First-principles data

Within PBEsol, monoclinic Tl2Pb2Se3 (#12) is found to have an atomic volume of 29.7 Å^3/atom. Within LDA, a Sn_Sb center in rhombohedral CdAlSbSe (#160) (1 of 16 replaced) (remark: doubtful) is found to have a net spin magnetization integrated over the cell of 0.004 μB and a maximum local spin moment of 0.001 μB. Within PBEsol, a Sn_Ga center (site 1 of 3) in monoclinic Ga3Al5N7As (#8) (1 of 6 replaced) is found to have a mean density of states in a window of roughly ±0.4 eV centred on EF of 0.065 states/eV per atom. an orthorhombic CrPdAs(010) slab (#62) (film thickness 7.5 Å) was studied in mBEEF (remark: doubtful: it includes the strain energy of another functional's geometry), where its surface formation energy equals 1.12 J m-2.